Simulation summary

- ordered SrAu2In1.5Al0.5 [No. 115]: r2SCAN meta-GGA interband ε2 (0.5 eV) 103, interband ε2 (0.75 eV) 43, interband ε2 (1 eV) 32, interband ε2 (1.25 eV) 24, interband ε2 (1.5 eV) 22, interband ε2 (2 eV) 18
- NbTi2C [No. 12]: r2SCAN meta-GGA interband ε2 (3 eV) 18, interband ε2 (5 eV) 10
- Zn2Rh2LaB [No. 123]: r2SCAN meta-GGA interband ε2 (0.5 eV) 48, interband ε2 (0.75 eV) 34, interband ε2 (1 eV) 36, interband ε2 (1.25 eV) 29, interband ε2 (1.5 eV) 19, interband ε2 (2 eV) 17
- Ca2Pt4Ge3Sb [P-4m2]: r2SCAN meta-GGA interband ε2 (0.5 eV) 54, interband ε2 (0.75 eV) 35, interband ε2 (1 eV) 35, interband ε2 (1.25 eV) 29, interband ε2 (1.5 eV) 21, interband ε2 (2 eV) 12